DFT results

formula; space group; method; result
AlF2O6P2Rb; P-3m1; r²SCAN; "hole self-trapping energy 0.54 eV; ε_STH − ε_VBM 1.93 eV"
CaCl2SeSr; P3m1; r2SCAN+rVV10; "hole self-trapping energy 0.33 eV; ε_STH − ε_VBM 1.26 eV; activation energy for hole hopping 0.02 eV"